compound, case, theory, remark, result
a-In–Ga–Zn–O with cation ratio In:Ga:Zn = 5:1:6, "Zn atom (with a share of the trapped electrons; neighbours O at 1.87, 2.04 and 2.10 Å; nearest metal In at 2.52 Å; 3.88 Å from the defect) at interstitial H (charge -1; as a hydroxyl; nearest metals Zn at 2.3 Å, Zn at 2.6 Å, In at 2.7 Å, In at 2.9 Å and In at 2.9 Å)", HSE06 on r2SCAN geometries, "such values missed their lab check; a learned potential made the glass; it may ionize in a larger cell; metals trap two of the electrons, and in HSE06 such forms are almost never as stable as charge +1; includes a lasting rearrangement of the glass", electric quadrupole interaction constant C_Q(⁶⁷Zn) -23.5 MHz; ηQ 0.71
a-In–Ga–Zn–O with cation ratio In:Ga:Zn = 4:1:1, "Zn atom (bonded to 4 O at 1.88 to 2.05 Å), undefected host, quenched structure no. 7", HSE06 on r2SCAN geometries, such values missed their lab check; a learned potential made the glass, electric quadrupole interaction constant C_Q(⁶⁷Zn) 21.9 MHz
amorphous ternary oxide containing gallium and zinc in a mole ratio of 1 to 1, "Zn atom (bonded to 4 O at 1.91 to 2.07 Å), undefected host, quenched structure no. 5", r²SCAN, such values missed their lab check; a learned potential made the glass, electric quadrupole interaction constant C_Q(⁶⁷Zn) -22.7 MHz; ηQ 0.63
amorphous ternary oxide containing indium and zinc in a mole ratio of 1 to 2, "Zn atom (bonded to 4 O; 2.54 Å from the defect) at interstitial H (charge +1; as a hydroxyl; nearest metals Zn at 2.4 Å, Zn at 2.5 Å, In at 2.7 Å, In at 2.7 Å and Zn at 3.0 Å)", LAK on r2SCAN geometries, such values missed their lab check; a learned potential made the glass, electric quadrupole interaction constant C_Q(⁶⁷Zn) -20.7 MHz
a-In–Ga–Zn–O with cation ratio In:Ga:Zn = 2:1:2, "Zn atom (bonded to 4 O at 1.91 to 2.08 Å), undefected host, quenched structure no. 6", HSE06 on r2SCAN geometries, such values missed their lab check; a learned potential made the glass, electric quadrupole interaction constant C_Q(⁶⁷Zn) 18.7 MHz
amorphous ternary oxide containing indium and zinc in a mole ratio of 1 to 1, "Zn atom (bonded to 4 O; to 5 O without the defect; 2.08 Å from the defect) at an O vacancy (charge +2; the missing O was bonded to 2 In and 2 Zn; nearest metals Zn at 2.1 Å, Zn at 2.2 Å, In at 2.3 Å, In at 2.8 Å and In at 3.3 Å)", r²SCAN, such values missed their lab check; a learned potential made the glass, electric quadrupole interaction constant C_Q(⁶⁷Zn) 10.6 MHz; ηQ 0.59
a-In–Ga–Zn–O with cation ratio In:Ga:Zn = 1:4:1, "Zn atom (bonded to 5 O; to 4 O without the defect; 2.94 Å from the defect) at interstitial H (charge +1; as a hydroxyl; nearest metals Zn at 2.4 Å, In at 2.7 Å, In at 2.8 Å, Zn at 2.9 Å and Ga at 3.2 Å)", LAK on r2SCAN geometries, such values missed their lab check; a learned potential made the glass, electric quadrupole interaction constant C_Q(⁶⁷Zn) 34.0 MHz
amorphous In-Ga-Zn oxide (In:Ga:Zn = 1:3:6), "Zn atom (bonded to 3 O and 1 H; to 4 O without the defect; 1.68 Å from the defect) at an O vacancy holding one H (charge +1; as H on metal; the missing O was bonded to 1 In, 1 Ga and 2 Zn; nearest metals Zn at 1.9 Å, Zn at 2.0 Å, Ga at 2.4 Å, In at 2.4 Å and Zn at 2.9 Å)", HSE06 on r2SCAN geometries, such values missed their lab check; a learned potential made the glass, electric quadrupole interaction constant C_Q(⁶⁷Zn) -17.7 MHz
amorphous ternary oxide containing indium and zinc in a mole ratio of 1 to 3, "Zn atom (bonded to 4 O at 1.95 to 2.07 Å), undefected host, quenched structure no. 7", r²SCAN, such values missed their lab check; a learned potential made the glass, electric quadrupole interaction constant C_Q(⁶⁷Zn) -20.2 MHz; ηQ 0.57
amorphous ternary oxide containing gallium and zinc in a mole ratio of 1 to 2, "Zn atom (neighbours O at 1.85, 1.85 and 1.91 Å; nearest metal Zn at 2.96 Å; 2.18 Å from the defect) at an O vacancy (charge +2; the missing O was bonded to 1 Ga and 2 Zn; nearest metals Zn at 1.8 Å, Ga at 1.9 Å, Zn at 2.2 Å, Ga at 3.1 Å and Zn at 3.4 Å)", HSE06 on r2SCAN geometries, such values missed their lab check; a learned potential made the glass; includes a lasting rearrangement of the glass, electric quadrupole interaction constant C_Q(⁶⁷Zn) 59.1 MHz; ηQ 0.35
amorphous ternary oxide containing indium and zinc in a mole ratio of 1 to 5, "Zn atom (bonded to 4 O; 3.59 Å from the defect) (the higher in coupling of 2 such) at an O vacancy (charge +2; the missing O was bonded to 1 In and 3 Zn; nearest metals Zn at 2.4 Å, Zn at 2.5 Å, Zn at 2.7 Å, Zn at 3.1 Å and In at 3.1 Å)", r²SCAN, such values missed their lab check; a learned potential made the glass; includes a lasting rearrangement of the glass, electric quadrupole interaction constant C_Q(⁶⁷Zn) 24.4 MHz; ηQ 0.58
a-In–Ga–Zn–O with cation ratio In:Ga:Zn = 1:3:2, "Zn atom (bonded to 4 O; 3.57 Å from the defect) at interstitial H (charge -1; as H on metal; nearest metals Zn at 1.8 Å, In at 2.0 Å, Zn at 2.0 Å, Ga at 3.1 Å and Zn at 3.6 Å)", HSE06 on r2SCAN geometries, such values missed their lab check; a learned potential made the glass; usually not the lowest form at this charge; includes a lasting rearrangement of the glass, electric quadrupole interaction constant C_Q(⁶⁷Zn) 26.3 MHz
a-In–Ga–Zn–O with cation ratio In:Ga:Zn = 2:3:1, "Zn atom (bonded to 5 O; 3.92 Å from the defect) at an O vacancy with one H 6.0 Å away (charge -1; as H on metal; the missing O was bonded to 1 In and 2 Ga; the metals nearest to the vacant site are In at 2.0 Å, Zn at 2.3 Å, Ga at 2.5 Å, Ga at 3.0 Å and In at 3.1 Å)", r²SCAN, "such values missed their lab check; a learned potential made the glass; it may ionize in a larger cell; metals trap two of the electrons, and in HSE06 such forms are almost never as stable as charge +1; the sign means little, as η is near 1", electric quadrupole interaction constant C_Q(⁶⁷Zn) -24.6 MHz; ηQ 0.90
a-In–Ga–Zn–O with cation ratio In:Ga:Zn = 1:1:4, "Zn atom (bonded to 3 O and 1 H; to 4 O without the defect; 1.67 Å from the defect) at an O vacancy holding two H (charge 0; as two H on metals; the missing O was bonded to 2 In and 2 Zn; nearest metals In at 2.0 Å, Zn at 2.1 Å, Zn at 2.2 Å, In at 2.9 Å and Ga at 3.1 Å)", LAK on r2SCAN geometries, such values missed their lab check; a learned potential made the glass, electric quadrupole interaction constant C_Q(⁶⁷Zn) 29.1 MHz
amorphous Ga-Zn oxide (Ga:Zn = 5:1), "Zn atom (bonded to 4 O and 1 H; to 5 O without the defect; 2.20 Å from the defect) at an O vacancy with one H 2.9 Å away (charge -1; as H on metal; the missing O was bonded to 3 Ga; the metals nearest to the vacant site are Ga at 1.5 Å, Ga at 1.6 Å, Ga at 2.1 Å, Ga at 3.1 Å and Ga at 3.5 Å)", LAK on r2SCAN geometries, such values missed their lab check; a learned potential made the glass; metals trap two of the electrons, electric quadrupole interaction constant C_Q(⁶⁷Zn) -27.7 MHz
a-In–Ga–Zn–O with cation ratio In:Ga:Zn = 1:1:2, "Zn atom (bonded to 4 O; 3.83 Å from the defect) at an O vacancy (charge +2; the missing O was bonded to 2 In and 2 Zn; nearest metals Zn at 1.8 Å, In at 2.3 Å, In at 2.3 Å, Zn at 2.8 Å and Ga at 3.3 Å)", HSE06 on r2SCAN geometries, such values missed their lab check; a learned potential made the glass, electric quadrupole interaction constant C_Q(⁶⁷Zn) 6.5 MHz
a-In–Ga–Zn–O with cation ratio In:Ga:Zn = 5:1:3, "Zn atom (bonded to 4 O; 3.25 Å from the defect) at an O vacancy (charge +2; the missing O was bonded to 2 In and 1 Ga; nearest metals In at 1.4 Å, In at 2.5 Å, Zn at 2.9 Å, Ga at 3.0 Å and Zn at 3.3 Å)", LAK on r2SCAN geometries, such values missed their lab check; a learned potential made the glass; includes a lasting rearrangement of the glass, electric quadrupole interaction constant C_Q(⁶⁷Zn) 21.2 MHz
amorphous ternary oxide containing gallium and zinc in a mole ratio of 1 to 5, "Zn atom (bonded to 4 O at 1.97 to 2.15 Å), undefected host, quenched structure no. 5", r²SCAN, such values missed their lab check; a learned potential made the glass, electric quadrupole interaction constant C_Q(⁶⁷Zn) 28.6 MHz; ηQ 0.50
a-In–Ga–Zn–O with cation ratio In:Ga:Zn = 2:1:1, "Zn atom (bonded to 4 O at 1.90 to 2.07 Å), undefected host, quenched structure no. 8", r²SCAN, such values missed their lab check; a learned potential made the glass, electric quadrupole interaction constant C_Q(⁶⁷Zn) 20.7 MHz; ηQ 0.35
amorphous Ga-Zn oxide (Ga:Zn = 2:1), "Zn atom (bonded to 4 O; 3.55 Å from the defect) at an O vacancy with one H 2.5 Å away (charge -1; as H on metal; the missing O was bonded to 2 Ga and 2 Zn; the metals nearest to the vacant site are Zn at 1.6 Å, Ga at 2.1 Å, Ga at 2.2 Å, Zn at 2.4 Å and Ga at 3.6 Å)", r²SCAN, such values missed their lab check; a learned potential made the glass; metals trap two of the electrons, electric quadrupole interaction constant C_Q(⁶⁷Zn) 27.7 MHz; ηQ 0.04
reduced-density amorphous InGaZnO4 (ρ = 4.75 g cm⁻³), "Zn atom (bonded to 4 O; 2.57 Å from the defect) at interstitial H (charge -1; as a hydroxyl; nearest metals Zn at 2.6 Å, Zn at 2.7 Å, In at 3.0 Å, Ga at 3.5 Å and In at 3.8 Å)", HSE06 on r2SCAN geometries, "such values missed their lab check; a learned potential made the glass; the structure isn't a minimum in HSE06; metals trap two of the electrons, and in HSE06 such forms are almost never as stable as charge +1; includes a lasting rearrangement of the glass; the sign means little, as η is near 1", electric quadrupole interaction constant C_Q(⁶⁷Zn) 22.0 MHz
a-In–Ga–Zn–O with cation ratio In:Ga:Zn = 2:1:3, "Zn atom (bonded to 3 O; to 4 O without the defect; 2.60 Å from the defect) at interstitial H (charge +1; as a hydroxyl; nearest metals In at 2.5 Å, Zn at 2.6 Å, In at 2.6 Å, Zn at 2.7 Å and Zn at 2.8 Å)", HSE06 on r2SCAN geometries, such values missed their lab check; a learned potential made the glass, electric quadrupole interaction constant C_Q(⁶⁷Zn) 49.4 MHz